Calculated properties

- MgHgBeS3 (space group Imm2), under biaxial strain of -4.5% in the (001) plane, other dimensions fixed: DFT (LDA) calculated lowest direct bandgap 1.691 eV
- V3Ag (space group Cmmm): HSE12s (remark: doubtful: it relaxed to a cell whose proportions differ from the given one's by over 8%) B_0 172 GPa
- VMnGa (space group I4mm), -1.5% uniaxial strain parallel to [001]: DFT (LDA) volume 11.9 Å³ per atom
- ordered CdS0.6Se0.4 (space group I-4m2), +2% [001] uniaxial strain, lateral dimensions fixed: DFT (r2SCAN) strain-induced change in total energy 2.258 meV per atom, uniaxial stress (tension positive) 1.337 GPa
- Sr4Zr3PbO12 (space group Im-3m): DFT-PBEsol CBM effective mass 0.36 m_e
- BiRhI6 (space group C2): HSE06+D3(BJ) calculated lowest direct bandgap 2.005 eV
- B2CSe (space group I-42d): DFT (r2SCAN) B_0 198 GPa
- Al2CO (aluminium monoxycarbide) (space group I-42d), +2% uniaxial strain parallel to [100]: HSE06+BSE index of refraction n at a wavelength of 589 nm accounting for electron-hole attraction 2.443; vs lab value: unstrained Al2CO (hexagonal, P63mc): refractive index = 2.11 (at 589 nm, in the basal plane)
- BaCdTe2 (space group I-4m2): SCAN+rVV10 volume 35.5 Å³ per atom
- K2PdF3Br (space group Amm2): hybrid DFT (HSE06) calculated lowest direct bandgap 2.669 eV
- Zn3Ga (space group I4/mmm): hybrid DFT (HSE06) calculated band-gap energy 0.00 eV
- MgHgZnSe3 (space group P3m1), -1% biaxial strain in the (11-20) plane: AM05 strain-induced change in total energy 1.414 meV per atom, average in-plane stress (tensile positive) -0.825 GPa